{"compound": "K2SbNbO6", "space_group": "Pm", "method": "GGA-PBEsol", "remark": "doubtful: it relaxed to a cell whose proportions differ from the given one's by over 8%", "calculated minimum direct band gap [eV]": 1.544}
{"compound": "spinel mercury thiochromite", "system": "-3% uniaxial strain along [110], other dimensions held", "method": "GGA-PBEsol", "remark": "doubtful: the k-mesh, or the interpolation on it, may be too coarse", "magnetic moment [μB/atom]": 0.85, "experiment": "unstrained HgCr2S4 (spinel, Fd-3m): saturation moment per atom 0.757 μB (4 K)"}